Calculated properties

[r²SCAN+U] Ni2ScSbO6 [R3], (11-20) surface, ending in O over O, O and Ni2ScSb, from the bulk band edges: electron affinity = 3.78 eV